Calculated properties

| Formula | Space group | Method | Result |
|---|---|---|---|
| orthorhombic RbKAuAs | Pbcm | HSE06 | theoretical minimum direct energy gap 1.58 eV |
| tetragonal AgBi(SeO4)2 | I-4 | HSE06 | mean atomic volume 13 Å³ per atom |
| tetragonal Tl2AgFeF6 | P4/m | r²SCAN+U | maximum local moment m_max 4.01 μ_B; saturation magnetic polarisation Js 0.00 T; magnetic energy difference ΔE = E_other − EFM (lowest-energy other order) -42 meV per magnetic atom |
| α-Sr2VO4 | I4/mmm | r²SCAN, from the Fermi surface | ⟨ωp⟩ 2.22 eV |